Computed values

| compound | space group | case | measured | method | remark | result |
|---|---|---|---|---|---|---|
| Sc₄IrBi₂ | #140 | - | - | LDA | - | mean density of states in a window of roughly ±0.4 eV centred on EF 0.720 states/eV per atom |
| ordered Zn₀.₇₅Hg₀.₂₅S₀.₅Se₀.₅ | #5 | - | - | Stillinger-Weber (force field) | - | bulk modulus B0 77 GPa |
| Sc4Si3 | I-43d | - | - | rSCAN | - | mean density of states in a window of roughly ±0.4 eV centred on EF 0.463 states/eV per atom |
| Ca₂Cu₃ZnGe₄ | #115 | v_Ca⁰, 30-atom cell, from the pure elements | - | LDA | doubtful: it includes the strain energy of another functional's geometry | energy of formation 4.3 eV |
| (100)-oriented CsAc₂F₇ surface | #65 | 7.8 Å film | - | PET-MAD-S 1.6 (machine-learned potential) | - | surface energy σ 0.4 J m⁻² |
| ordered Si₀.₁₂₅Ge₀.₈₇₅ | #38 | - | - | PBEsol | - | highest phonon frequency at q = 0 for the cell used in the calculation 394.6 cm⁻¹; ΔE_mix vs. I4/mmm Si and I4/mmm Ge 7.494 meV per atom |
| ordered CdSe₀.₆₂₅Te₀.₃₇₅ | #6 | - | - | HSE06 | - | calculated largest eigenvalue gap in the neighborhood of the Fermi level 1.144 eV; calculated E_LUMO − E_HOMO 1.144 eV |
| ZrCr6Ge6 | P6/mmm | neutral Ge vacancy (site 1 of 3), 39-atom cell, from the pure elements | - | HSE06 | doubtful: it includes the strain energy of another functional's geometry | energy of formation 2.8 eV |
| In₂NSb | #26 | - | - | N12 | - | mean density of states in a window of roughly ±0.4 eV centred on EF 0.270 states/eV per atom |
| RhAuIn4 | P4/mmm | (101) surface, 3.7 Å film | - | PBEsol+DMFT | - | maximum dynamically screened moment of a d shell in the paramagnetic state 0.042 Bohr magnetons; largest instantaneous d-shell moment m_inst 1.106 Bohr magnetons; ratio of the quasiparticle effective mass to the band mass 1.021 |
| CoPt | - | thin film exposing the (10-10) face, about 9 Å thick, with Pd for the outermost Pt | - | PBEsol | - | mean density of states in a window of roughly ±0.2 eV centred on EF 1.025 states/eV per atom; near-EF spin polarization -48.90 %; maximum spin magnetic moment on a single atom 1.978 Bohr magnetons |
| Ba₂CaNbO₆ | #12 | - | - | r2SCAN | - | a-axis length 10.41 Å; cell length b 5.998 Å; unit-cell edge length c 6.049 Å; mass per unit volume 5.431 g cm⁻³; mean nearest-neighbour distance 2.168 Å; β angle of the conventional unit cell 125.4 degrees |
| Hf₂NbSb | #123 | - | - | HSE06 | - | mean density of states in a window of roughly ±0.4 eV centred on EF 0.495 states/eV per atom; isotropic shear modulus μ (Hill approximation) 76.77 GPa; aggregate Young's modulus Y (VRH) 193.9 GPa; elastic stiffness constant C11 218.9 GPa; elastic stiffness constant C12 110.0 GPa; elastic stiffness constant C13 76.35 GPa |
| (11-20)-oriented HfMoN₂ surface | #187 | 8.8 Å film | - | r2SCAN | - | surface energy σ 2.3 J m⁻² |
| (11-20)-oriented Ru₂Co₂NiAl₅ surface | #166 | 6.1 Å film | - | HSE12s | - | calculated band gap Eg 0.0 eV |
| La₆SbTe₃S₂ | #12 | Se_S, 1 in 6 | - | r2SCAN+D4 | - | mean density of states in a window of roughly ±0.4 eV centred on EF 0.521 states/eV per atom |
| (010)-oriented TaMoN surface | #8 | 7.3 Å film | - | r2SCAN+D3(BJ) | - | mean density of states in a window of roughly ±0.2 eV centred on EF 0.560 states/eV per atom |
| SnSb₂Te₄ | #166 | Ir_Sb, 1 in 8 | - | HSE06 | doubtful: it includes the strain energy of another functional's geometry | substitutional energy 0.1 eV |
| (010)-oriented Zr₅TiZn₆ surface | #65 | 6.9 Å film | - | BEEF-vdW | - | electron work function 4.2 eV |
| MgCdHg2Te4 | P-42m | In substituting for Cd, 1 in 4 | - | WC | doubtful: it includes the strain energy of another functional's geometry | substitutional energy 0.8 eV |
| (11-20)-oriented Sr₂PdAl surface | #160 | 17.4 Å film | - | BLYP | - | mean density of states in a window of roughly ±0.2 eV centred on EF 0.774 states/eV per atom |
| TiWCo₃Al₃ | #115 | Hf_W, 1 in 4 | - | PBEsol | - | substitutional energy -1.0 eV |
| ordered Zr₀.₇₅Ti₀.₂₅Se₂ | #166 | - | - | r2SCAN+D3(BJ) | doubtful: the gap is so narrow that the bands may be inverted | electron effective mass m* 0.44 m0 |
| Hg2Zn3SeS2Te2 | Cm | - | - | PET-OMat-S (machine-learned potential) | - | isotropic shear modulus μ (Hill approximation) 20.28 GPa; aggregate Young's modulus Y (VRH) 53.18 GPa; highest phonon frequency at q = 0 for the cell used in the calculation 277.6 cm⁻¹; E_mix (ref. Hg₂Zn₃Se₃Te₂ and Hg₂Zn₃S₃Te₂, both Cm) 1.387 meV per atom; Hill-averaged Poisson ratio 0.311; aggregate compressional wave velocity VP 3.477 km s⁻¹ |
| Ta₆V₇ | #166 | - | - | PBEsol | - | heat of formation -0.1 eV atom⁻¹ |
| (10-10)-oriented Mg₃Y₃Pt₂Al surface | #189 | 6.4 Å film | - | r2SCAN+SOC | - | surface energy σ 1.3 J m⁻² |
| CaMg₃Al₈ | #156 | Sn_Al (site 4 of 4), 1 in 24 | - | PBEsol | - | mean density of states in a window of roughly ±0.4 eV centred on EF 0.433 states/eV per atom |
| TaSi₂C₃ | #8 | C_Si⁰ (site 4 of 4), 36-atom cell, from the pure elements | - | r2SCAN+SOC | doubtful: it includes the strain energy of another functional's geometry | energy of formation 3.5 eV |
| AgNbSeS₂ | #36 | - | - | SG4 | - | calculated band gap Eg 0.0 eV |
| Pd5In2Ge | Pbam | (100) surface, 5.6 Å film | - | r2SCAN+SOC | - | electron work function 4.5 eV |
| ordered TlOCl₀.₅Br₀.₅ | #25 | free-standing 2D crystal, 2 layers | - | MS1 | doubtful | electron affinity 6.7 eV |
| ordered CdS₀.₈Te₀.₂ | #119 | - | CdS0.8Te0.2 (alloy): optical gap 2.0 eV (film, direct allowed transition, Tauc plot) | HSE06 | - | calculated largest eigenvalue gap in the neighborhood of the Fermi level 1.319 eV; calculated E_LUMO − E_HOMO 1.319 eV |